O-La-Si glass (18.2 at.% La and 18.2 at.% Si, balance O), N-on-O substitution (N_O), mean of the individual site values; HSE (remark: this method failed its lab check; a learned potential made the glass); trap level Et − Ev (0/+) 1.86 eV; trap depth Ec − Et (0/+) 3.98 eV; trap level Et − Ev (-/0) 2.11 eV; trap depth Ec − Et (-/0) 3.72 eV; trap level Et − Ev (-/+) 1.99 eV; trap depth Ec − Et (-/+) 3.85 eV